Q: What does r2SCAN+rVV10 give for a surface O atom (bonded to H and 2 La; donating an H bond to O; 0.1 Å above the adsorbate-free surface's top heavy atom) beside the adsorbed product of the step O-Zr(NEtMe)3* + H2O → O-Zr(NEtMe)2(OH)* + HNEtMe (earlier: Zr(NEtMe)4 binds at O-H and loses NEtMe as HNEtMe) on (0001) face of hexagonal-phase La2O3 after hydroxylation, with OH at an areal density of 10.0 nm⁻² (coverage 0.83 per nm²) (remark: one of several forms of this termination; the surface is metastable, as it has a lower form; the product may have lower forms)?
A: The oxygen–hydrogen bond length is 0.97 Å, the shortest O–La bond length is 2.45 Å, the longest O–La bond length is 2.50 Å and the H-bond distance between its own H and the accepting O atom is 1.92 Å.

Task: estimate the r2SCAN+rVV10 result for a surface O atom (bonded to H and Zn, and to Al of the adsorbate; 0.7 Å above the adsorbate-free surface's top heavy atom) beside reacted AlMe3 (split into C2H6Al (on O) and CH3 (on Zn)) on hydroxylated wurtzite ZnO(0001) surface with 5.6 OH per nm² in bridge sites (coverage 0.92 per nm²) (remark: the slab has an unscreened polarization field; other products may be lower).
Answer: oxygen–hydrogen bond length 0.96 Å, oxygen–zinc bond length 1.99 Å and surface–adsorbate O–Al bond length 1.82 Å

Task: estimate the r2SCAN+rVV10 result for a surface O atom (bonded to H and Al; accepting an H bond from O; level with the adsorbate-free surface's top heavy atom; one of 2 alike) beside reacted Hf(NMe2)4 (turned into C8H26HfN4 (with H2 from the slab, on O)) on AlN(0001) surface with 3/4 of the topmost Al atoms terminated by OH and the remaining 1/4 by H2O (coverage 1.00 per nm²) (remark: the slab has an unscreened polarization field; the surface is metastable, as it has a lower form; other products may be lower).
Answer: oxygen–hydrogen bond length 0.97 Å, oxygen–aluminum bond length 1.76 Å and H-bond distance as acceptor, measured to the H on the donor O 1.99 Å

Q: What does r2SCAN+rVV10 give for a surface O atom (bonded to H and Si, and to Ti of the adsorbate; 3.3 Å below the adsorbate-free surface's top heavy atom) beside intact adsorbed TiF4 on α-cristobalite SiO2(101) with 2.4 OSiMe3 and 2.4 OH per nm² (coverage 0.61 per nm²) (remark: one of several forms of this termination)?
A: The oxygen–hydrogen bond length is 0.97 Å, the oxygen–silicon bond length is 1.67 Å and the surface–adsorbate O–Ti bond length is 2.25 Å.

Q: What does r2SCAN+rVV10 give for a surface O atom (bonded to H and 2 Zr, and to Al of the adsorbate; 0.1 Å above the adsorbate-free surface's top heavy atom) beside the adsorbed product of the step O-H* + AlCl3 → O-AlCl2* + HCl on hydroxylated monoclinic ZrO2(001) surface (7.5 bridging OH/nm²) (coverage 0.93 per nm²) (remark: the product may have lower forms)?
A: The oxygen–hydrogen bond length is 0.96 Å, the shortest O–Zr bond length is 2.21 Å, the longest O–Zr bond length is 2.34 Å and the surface–adsorbate O–Al bond length is 1.94 Å.

Task: estimate the r2SCAN result for an O–H defect pair (O_P–H_i) in zincblende InP [F-43m] (charge +2, Cs symmetry) (remark: the structure may be metastable in r2SCAN).
Answer: O–H bond length at the defect (64-site supercell, single k-point) 0.973 Å and total magnetic moment (spin contribution) 0 μ_B

Task: estimate the r2SCAN+rVV10 result for an O atom (in HO2; bonded to H and O, and to In of the surface) of reacted H2O2 (split into HO2 (on In) and H (on O)) on bare (111) surface of cubic bixbyite In2O3 (coverage 0.56 per nm²) (remark: other products may be lower).
Answer: oxygen–hydrogen bond length 0.97 Å, O-O bond distance 1.47 Å, adsorbate–surface O–In bond length 2.37 Å and vertical offset Δz from the highest non-H atom of the pre-adsorption surface 0.7 Å

Task: estimate the r2SCAN+rVV10 result for a surface O atom (bonded to H and Si, and to Al of the adsorbate; donating an H bond to N; 0.1 Å below the adsorbate-free surface's top heavy atom) beside intact adsorbed AlMe3 on β-Si3N4(0001) with 6.0 OH and 6.0 NH per nm² (coverage 0.67 per nm²) (remark: the surface is metastable, as it has a lower form).
Answer: oxygen–hydrogen bond length 1.01 Å, oxygen–silicon bond length 1.66 Å, surface–adsorbate O–Al bond length 1.96 Å and H-bond distance between its own H and the accepting N atom 1.68 Å

Q: What does r2SCAN+rVV10 give for a surface O atom (bonded to H and 3 Hf; donating an H bond to S; 1.3 Å below the adsorbate-free surface's top heavy atom) beside reacted H2S (split into SH (on Hf) and H (on O)) on hydroxylated monoclinic HfO2(-111), with 2.3 terminal OH, 2.3 bridging OH and 2.3 H2O per nm² (coverage 0.76 per nm²) (remark: other products may be lower)?
A: The oxygen–hydrogen bond length is 1.00 Å, the shortest O–Hf bond length is 2.12 Å, the longest O–Hf bond length is 2.69 Å and the H-bond distance between its own H and the accepting S atom is 2.07 Å.

Task: estimate the r2SCAN+rVV10 result for a surface O atom (bonded to H and 3 Al; 0.1 Å below the adsorbate-free surface's top heavy atom) beside the adsorbed product of the step NH3 → NH2* + H* (NH3 dissociates at a bond to H) on clean α-Al2O3(0001) (coverage 0.73 per nm²) (remark: the product may have lower forms).
Answer: oxygen–hydrogen bond length 0.97 Å, shortest O–Al bond length 1.88 Å and longest O–Al bond length 2.04 Å

Task: estimate the r2SCAN+rVV10 result for an O atom (in Cl2HHfO; bonded to H and Hf, and to Ga of the surface; donating an H bond to O) of the adsorbed product of the step O-HfCl3* + H2O → O-HfCl2(OH)* + HCl (earlier: HfCl4 binds at O-H and loses Cl as HCl) on a-InGaZnO4 with OH coverage of 6.9 nm⁻² (coverage 0.86 per nm²) (remark: one small patch, and a learned potential made the glass; the surface is metastable, as it has a lower form; the product may have lower forms).
Answer: oxygen–hydrogen bond length 0.97 Å, oxygen–hafnium bond length 2.12 Å, adsorbate–surface O–Ga bond length 1.97 Å, H-bond distance between its own H and the accepting O atom 1.89 Å and vertical offset Δz from the highest non-H atom of the pre-adsorption surface -0.3 Å

Task: estimate the r2SCAN+rVV10 result for a surface O atom (bonded to H and 2 Ga; 0.1 Å below the adsorbate-free surface's top heavy atom) beside reacted AsH3 (split into AsH2 (on Ga) and H (on O)) on clean β-Ga2O3(010) slab (coverage 0.73 per nm²) (remark: the surface is metastable, as it has a lower form; other products may be lower).
Answer: oxygen–hydrogen bond length 0.96 Å, shortest O–Ga bond length 1.83 Å and longest O–Ga bond length 2.05 Å